First-principles data

DFT-PBEsol predicts that ordered Sc0.25Ga0.25Al0.5N [Pmm2, orthorhombic] has a VRH shear modulus G of 78.53 GPa, a Hill Young's modulus E_H of 205.8 GPa, a Poisson's ratio (Voigt–Reuss–Hill average) of 0.310, a polycrystalline longitudinal sound velocity of 8.427 km s⁻¹ and a polycrystalline transverse sound velocity of 4.418 km s⁻¹.